Calculated properties

When I41/amd LuPO4(100) on Pnma GeS(100) is calculated with r²SCAN+rVV10, the work of separation is 0.308 J/m^2, the shortest film–substrate distance is 2.82 Å and the interfacial dipole is 0.0434 eV.

We ran r²SCAN+rVV10 on P6/mmm NdGa2(0001) on Cmc21 Ag2GeS3(100) (remark: this method failed a lab check: work of separation) and found that its work of separation is 2.84 J/m^2.

When NaMgAs (001) (P4/nmm)/Ge (110) (Fd$\bar{3}$m), lattice match 2 is calculated with r²SCAN+rVV10, the work of separation is 0.448 J/m^2, the shortest film–substrate distance is 2.68 Å and the interfacial dipole is -2.06 eV.

We ran r²SCAN+rVV10 on PrMg$_2$ (100) (Fd$\bar{3}$m)/Rh$_2$P (100) (Fm$\bar{3}$m) and found that its work of separation is 3.82 J/m^2, its shortest film–substrate distance is 2.55 Å and its work function difference (film minus the substrate) is -1.55 eV.